Q: What does PET-OMAD-S (machine-learned potential) give for PbZn2Se2Te (Immm) (remark: without LO-TO splitting)?
A: The highest-frequency Γ mode without LO–TO splitting is 182 cm⁻¹.